DFT results

[hybrid DFT (HSE06)] L10 VPt, +2% biaxial strain in the (001) plane, other dimensions held: minimum optical phonon frequency ω_min at the Γ point (imaginary modes negative) = 162.7 cm^-1